DFT results

Compound, Space group, Method, Lightest in-plane hole effective mass [m_e], in-plane hole effective mass anisotropy (max/min)
ZrGeTe3Se, P2_1/m, r²SCAN+rVV10, 0.16, 51.7